{"compound": "K3V2Cl7", "space_group": "I4/mmm", "method": "r²SCAN+U+rVV10", "calculated band gap [eV]": 2.90}
{"compound": "KAgYBr6", "space_group": "C2", "method": "HSE06", "calculated band gap [eV]": 1.17}
{"compound": "Cs2PCl7", "space_group": "Fm-3m", "method": "HSE06", "calculated band gap [eV]": 1.88}
{"compound": "Ag3NSeO3", "space_group": "R3c", "method": "GW (G₀W₀@r²SCAN)", "calculated band gap [eV]": 2.10}
{"compound": "Na2CaMnBr6", "space_group": "R3", "method": "HSE06", "calculated band gap [eV]": 5.24}
{"compound": "Cs3PrAc2O6", "space_group": "C2/m", "method": "r2SCAN", "remark": "4f levels left out", "calculated band gap [eV]": 2.92}
{"compound": "Pd3Pt2Al", "space_group": "Cmmm", "method": "r2SCAN", "calculated band gap [eV]": 0.00}
{"compound": "Tl2ZrBr2Cl4", "space_group": "C2/m", "method": "HSE06", "calculated band gap [eV]": 3.93}
{"compound": "Cu3Co3Te2O12", "space_group": "I213", "method": "HSE06", "calculated band gap [eV]": 2.61}
{"compound": "AuBrF", "space_group": "Imma", "method": "HSE06", "calculated band gap [eV]": 0.00}
{"compound": "CuSbTe", "space_group": "C2/m", "method": "HSE06", "calculated band gap [eV]": 0.11}
{"compound": "MnSn5Br12", "space_group": "C2/m", "method": "r²SCAN+U+rVV10", "calculated band gap [eV]": 2.44}
{"compound": "ZnCrPa2O8", "space_group": "C2/m", "method": "HSE06", "calculated band gap [eV]": 2.25}
{"compound": "BaY2Si3O10", "space_group": "P21/m", "method": "GW (G₀W₀@r²SCAN)", "calculated band gap [eV]": 7.77}
{"compound": "CsHg5Cl11", "space_group": "C2/m", "method": "HSE06", "calculated band gap [eV]": 3.93}
{"compound": "TlCoScF6", "space_group": "C2/m", "method": "HSE06", "calculated band gap [eV]": 3.84}
{"compound": "SrYBS4", "space_group": "P21/m", "method": "HSE06", "calculated band gap [eV]": 2.63}
{"compound": "CsPbHgBr5", "space_group": "C2/c", "method": "r²SCAN+rVV10", "calculated band gap [eV]": 2.20}
{"compound": "FeCo4Zn", "space_group": "Cmmm", "method": "r2SCAN", "calculated band gap [eV]": 0.00}
{"compound": "W5Mo7", "space_group": "P2/m", "method": "r2SCAN", "calculated band gap [eV]": 0.00}
{"compound": "ethanol (C2H6O)", "space_group": "Pc", "method": "HSE06", "calculated band gap [eV]": 7.73}
{"compound": "NaIn(BF4)2", "space_group": "P-3", "method": "HSE06", "calculated band gap [eV]": 5.95}
{"compound": "Ti2PdCu2", "space_group": "P4/nmm", "method": "r2SCAN", "calculated band gap [eV]": 0.00}
{"compound": "Cs3AlAs2", "space_group": "P21/c", "method": "HSE06", "calculated band gap [eV]": 1.55}
{"compound": "Ag4ZrS4", "space_group": "I-42m", "method": "HSE06", "calculated band gap [eV]": 2.25}
{"compound": "Ba3As2", "space_group": "R-3c", "method": "HSE06", "calculated band gap [eV]": 1.31}
{"compound": "CoMn2O6", "space_group": "C2/m", "method": "HSE06", "calculated band gap [eV]": 2.48}
{"compound": "CrVO4-type TlPO4", "method": "HSE06", "calculated band gap [eV]": 2.54}
{"compound": "Nb2PS10", "space_group": "P21212", "method": "HSE06", "calculated band gap [eV]": 2.36}
{"compound": "C12H10Dy2O16", "space_group": "P-1", "method": "HSE06", "remark": "4f levels left out", "calculated band gap [eV]": 4.70}
{"compound": "BiZn2O2(PO4)", "space_group": "Pnma", "method": "HSE06", "calculated band gap [eV]": 4.55}
{"compound": "Ag3BiTe4", "space_group": "Pmn21", "method": "HSE06", "calculated band gap [eV]": 0.00}